Calculations on TiMoPtSi3 (Amm2, No. 38) with LDA (remark: doubtful: it includes the strain energy of another functional's geometry) yield a ΔEf of -0.49 eV atom⁻¹.

Calculations on FeCo3Au3 (Cm) with HSE06 yield a net magnetization of 1.35 μB per atom.

With PBEsol, we obtain for Pb3SnMgTe5 (R3m) an orientationally averaged effective hole mass (harmonic average) of 0.116 m_0.

Calculations on VNi2Si2 (I4/mmm, No. 139) with LDA yield a net magnetization of 0.00 μB per atom.

With r²SCAN, we obtain for Co2Sn3 (P6_3/mmc, No. 194) a volume of 18.3 A^3/atom.

Calculations on Ir3GaGe2 (P6/mmm) with HSE06 yield an average DOS within approximately ±0.2 eV of the Fermi level of 0.292 states/eV per atom.

Calculations on FeCo8 (I4/mmm, No. 139) with r²SCAN yield a net magnetization of 1.89 μB per atom.

With r2SCAN+rVV10, we obtain for V3Cr2Al (P4/mmm, No. 123) an average DOS within approximately ±0.2 eV of the Fermi level of 0.695 states/eV per atom.

Calculations on NbCo3Ni2 (P4/mmm, No. 123) with MS2 yield a net magnetization of 0.97 μB per atom.

With r²SCAN, we obtain for BeCu2SnSe4 (C2, No. 5) a calculated electronic band gap of 0.49 eV.

With r²SCAN, we obtain for Mn6Fe3Co2Ni (Cm, No. 8) (+0.5% biaxial strain in the (001) plane) an average DOS within approximately ±0.4 eV of the Fermi level of 1.280 states/eV per atom, a total energy per atom referenced to zero strain of 0.882 meV/atom and a half-trace of the in-plane stress tensor (compression negative) of 2.623 GPa.

With PET-OMAD-S (machine-learned potential), we obtain for Au2CuIn (P4/mmm, No. 123) a lowest q = 0 optical phonon frequency ν_opt (minus sign if imaginary) of 59.17 cm-1.

With r²SCAN, we obtain for SnPb2Si13 (P-42m, No. 111) a ΔEf of 0.19 eV atom⁻¹.

With MACE-MPA-0 (machine-learned potential), we obtain for In3Ga2N5 (I-4m2, No. 119) (remark: without LO-TO splitting) a highest optical phonon frequency at Γ of 624 cm-1.

With OFR2, we obtain for SrMgNi4Sn2 (R-3m) (on the lattice of SrMgPd4Sn2) (remark: doubtful: a control may not isolate what it is meant to, or may not be quite as described) an average DOS within approximately ±0.2 eV of the Fermi level of 0.654 states/eV per atom.

Calculations on HfSeTe (P21/m) with RPA@r2SCAN yield a ΔEf of -1.19 eV atom⁻¹.

With SevenNet-l3i5 (machine-learned potential), we obtain for TiV2NbO8 (C222, No. 21) a volume of 12.2 A^3/atom.

With PBEsol, we obtain for FeIr2 (P2_1/m, No. 11) a calculated electronic band gap of 0.00 eV.

Calculations on CsO3Cl (R3m) with SCAN yield a calculated direct band gap of 5.899 eV.

Calculations on gamma-MnS (P63mc) (at 4.5 GPa) with WC (remark: not the ground state) yield an average DOS within approximately ±0.2 eV of the Fermi level of 0.874 states/eV per atom, an average band velocity magnitude at EF of 2.455 10⁵ m/s and a spin polarization near the Fermi level of -36.48 %.

With MACE-MPA-0 (machine-learned potential), we obtain for CrAl3 (I4/mmm, No. 139) (-2% uniaxial strain along [001]) (remark: not the ground state) a total energy per atom referenced to zero strain of 2.015 meV/atom and a σ_uniaxial (tensile > 0) of -2.200 GPa.

With SevenNet-l3i5 (machine-learned potential), we obtain for Li2CrI4 (C2/m) a B0 of 15 GPa.

With LDA, we obtain for CClN (R3m) a calculated direct band gap of 5.962 eV.

With rev-vdW-DF2, we obtain for Li2IrBr2Cl4 (P-1, No. 2) (+1% biaxial strain in the (001) plane) a volume of 22.0 A^3/atom.

Calculations on CsSbN2 (Fd-3m, No. 227) (at 4 GPa) with evGW0@r2SCAN yield a calculated direct band gap of 2.369 eV.

Calculations on C46H26Br6N8O12 (P-1, No. 2) (at 3 GPa) with rVV10 yield a longest C bond length in the first coordination shell of 1.548 Å and a ΔV/V of -12.54 %.

With MS0, we obtain for W3VCrN5 (R3m, No. 160) (remark: not the ground state) an average DOS within approximately ±0.2 eV of the Fermi level of 0.341 states/eV per atom, a spin polarization near the Fermi level of 14.21 % and a largest on-site spin moment of 2.731 μ_B.

Calculations on CS2 (R-3c) (at 1 GPa) with r2SCAN+D3(BJ) yield a strong optical absorption onset E_onset at 10 μm⁻¹ of 3.217 eV, a power reflection coefficient at 589 nm of 18.90 %, an index of refraction at 589 nm of 2.538, a k (589 nm) of 0.000, an index of refraction at 193 nm of 1.290 and a k (193 nm) of 0.082.

Calculations on TiCu4 (I4/m) (+4.5% biaxial strain in the (001) plane) with LDA yield a calculated electronic band gap of 0.00 eV.

With HSE06, we obtain for D022 niobium trialuminide a volume of 15.7 A^3/atom.

With PET-MAD-S 1.6 (machine-learned potential), we obtain for Mg3Y3ZnSi2 (P-62m, No. 189) an elastic constant C44 of 64.24 GPa, a Hill-averaged Poisson ratio of 0.201, a polycrystalline longitudinal sound velocity of 5.737 km/s, a transverse acoustic velocity vT in polycrystalline form of 3.508 km/s and a θD from the mean sound velocity of 413.8 K.

Calculations on Y2HfCu6 (P6/mmm) with LDA yield an average DOS within approximately ±0.2 eV of the Fermi level of 0.693 states/eV per atom.